DFT results

At the transition-state theory on optB88-vdW//r2SCAN+rVV10 level, tetrakis(dimethylamido)hafnium adsorbed on a full inhibitor layer of 1,3-diisopropylimidazol-2-ylidene (bound by IiPr → C9H15N2* + ½ H2; 1.9 per nm²), less one molecule per cell, on bare Ru(0001) (1.57 nm² cell) (remark: not checked against measurements; it binds more strongly between the inhibitors; rates may be too high at low temperature; with estimated vibrations) shows a Arrhenius activation energy of molecular desorption (250 °C) of 1.20 eV, a log10 of the rate constant of molecular desorption in s⁻¹ (150 °C) of 4.8, a log10 of the rate constant of molecular desorption in s⁻¹ (250 °C) of 7.5 and a log10 of the rate constant of molecular desorption in s⁻¹ (350 °C) of 9.4. According to transition-state theory on optB88-vdW//r2SCAN+rVV10, diethylzinc adsorbed on a full inhibitor layer of (dimethylamino)trimethylsilane (bound by SiMe3(NMe2) + H* → SiC3H9* + C2H7N; 2.7 per nm²), less one molecule per cell, on amorphous Al2O3 with 7.2 OH per nm² (1.11 nm² cell) (remark: not checked against measurements; one patch of a glass that a learned potential made; the slab has a lower form; with estimated vibrations) has a Arrhenius activation energy of molecular desorption (250 °C) of 1.27 eV, a log10 of the rate constant of molecular desorption in s⁻¹ (150 °C) of 3.6, a log10 of the rate constant of molecular desorption in s⁻¹ (250 °C) of 6.5 and a log10 of the rate constant of molecular desorption in s⁻¹ (350 °C) of 8.4.